Simulation summary

a monoclinic cerium niobate(11-1) slab (top layer O, then Nb, from the bulk band edges) was studied in DFT-HSE06, where its electron affinity equals 4.03 eV. Within DFT-r2SCAN, the (10-10) surface of Rb2ZrF6 [P-3m1] (ending in RbF over 2 F) is found to have an outer atoms move out from slab middle (F) of -0.02 Å and an outer atoms move out from slab middle (Rb) of -0.24 Å. Within r²SCAN with HSE06 band edges, a Mg vacancy defect in CaMgAsO4F [C2/c] is found to have a unpaired electrons (charge +3) of 1, a unpaired electrons (charge +2) of 2, a unpaired electrons (charge -1) of 1 and a unpaired electrons (charge -2) of 0.00. Within r²SCAN with HSE06 band edges, O replacing P in AlGeP [P3m1] (site 1c at 2/3 1/3 0.41, in the growth that favours it most) is found to have a formation energy with Fermi level at valence band top (charge +1) of 2.70 eV, a formation energy with Fermi level at valence band top (charge 0) of 2.56 eV and a formation energy with Fermi level at valence band top (charge -1) of 3.03 eV. V on Zn's site in Zn2VN3 [Cmc21] was studied in DFT-HSE06 (remark: further charges may be stable), where its transition level above valence band (+3/+2) equals 0.69 eV, its transition level below conduction band (+3/+2) equals 1.65 eV, its transition level above valence band (+2/+1) equals 1.37 eV and its transition level below conduction band (+2/+1) equals 0.97 eV. Within DFT-HSE06, C on O's site next to Hf on Zr's site in monoclinic ZrO2 [P21/c] (remark: shallow levels aren't counted) is found to have a lowest stable charge of -2 e. Within RPA+ on r²SCAN's orbitals, Na migration by the interstitial mechanism in SiGe (ordered zinc-blende, charge +1) is found to have a migration barrier (in all three dimensions) of 1.10 eV. Within r²SCAN with HSE06 band edges, vanadium replacing Cu in GaCuTeS [Cc] (in the growth that favours it most) is found to have a formation energy with Fermi level at valence band top (charge +2) of 0.61 eV, a formation energy with Fermi level at valence band top (charge +1) of 0.83 eV, a formation energy with Fermi level at valence band top (charge 0) of 2.20 eV, a formation energy with Fermi level at valence band top (charge -1) of 3.96 eV, a formation energy with Fermi level at valence band top (charge -2) of 5.74 eV and a formation energy with Fermi level at valence band top (charge -3) of 7.74 eV. The (10-11) surface of GdNi3 [R-3m] (ending in Gd over Ni) was studied in DFT-r2SCAN, where its work function equals 2.93 eV. Co replacing vanadium in alpha-vanadium pentoxide [Pmmn] was studied in r²SCAN+rVV10 with HSE06 band edges (remark: further charges may be stable), where its unpaired electrons (charge +4) equals 2, its unpaired electrons (charge +3) equals 1, its unpaired electrons (charge +2) equals 2, its unpaired electrons (charge 0) equals 2 and its unpaired electrons (charge -1) equals 5. Within DFT-r2SCAN, the (100) surface of Co2Si [Pnma] (ending in Co over Co and Si) is found to have a work function of 4.43 eV. Within r²SCAN with HSE06 band edges, the B self-interstitial in β-boron oxide [Cmc2_1] (remark: further charges may be stable) is found to have a unpaired electrons (charge +3) of 0.00, a unpaired electrons (charge +2) of 1, a unpaired electrons (charge -1) of 0.00 and a unpaired electrons (charge -3) of 0.00. Within RPA+ on HSE06's orbitals, a neutral O vacancy in CaO (rock-salt, charge 0) (remark: this method missed its lab check) is found to have a formation energy (against half a free O2 molecule) of 7.29 eV. Zn_{i} diffusion in bulk 2H-molybdenum disulfide [P6_3/mmc] (q=0) was studied in DFT-r2SCAN, where its migration barrier (within the (0 0 1) plane) equals 0.96 eV. a calcium strontium orthosilicate(010) slab [P2_1/m] (top layer O, then SrCaSiO2, from the bulk band edges) was studied in DFT-r2SCAN, where its ionization energy equals 7.05 eV. Within r²SCAN with HSE06 band edges, Ti replacing Ta in M-type yttrium tantalate (remark: further charges may be stable) is found to have a unpaired electrons (charge +2) of 1, a unpaired electrons (charge 0) of 1, a unpaired electrons (charge -1) of 0.00 and a unpaired electrons (charge -2) of 1. N vacancy in GaAlN2 [I-42d] was studied in r²SCAN with HSE06 band edges, where its emission width at 300 K (hole capture at charge 0) equals 0.54 eV. The (101) surface of TiIr [P4/mmm] (ending in TiIr over TiIr) was studied in DFT-r2SCAN, where its tensile surface stress averaged over directions equals 3.3 N/m. Within DFT-r2SCAN, a Sn2Ni2Mg(001) slab [Pmmn] (top layer Ni, then Sn and, on the other side, top layer MgSn, then Ni) is found to have a mean surface energy of 1.18 J/m² and a mean tensile surface stress averaged over directions of 0.0 N/m. a Zn3Cu2Ce(10-10) slab [P6/mmm] (top layer CeZn, then Cu) was studied in DFT-r2SCAN, where its work function equals 3.04 eV. A neutral Zn vacancy in beta-ZnP2 [P21/c] (site 4e at 0.08 0.25 0.39, Zn-rich) was studied in DFT-r2SCAN, where its defect formation energy equals 2.56 eV. a neodymium perchlorate(11-20) slab [P6_3/m] (top layer O, then 2 O, half a plane of Cl2O2, 2 O, Cl, 2 O and Cl, from the bulk band edges) was studied in DFT-HSE06 (remark: 4f levels left out), where its electron affinity equals 3.22 eV. Within DFT-r2SCAN, B on Ga's site next to O on As's site in zinc-blende GaAs [F-43m] is found to have a binding energy (positive if they attract) (B_Ga(0) + O_As(+1) → B_Ga–O_As(+1)) of 0.20 eV. C16H16ClNO4 [Cc] was studied in r²SCAN+rVV10, where its energy of formation equals -0.22 eV/atom.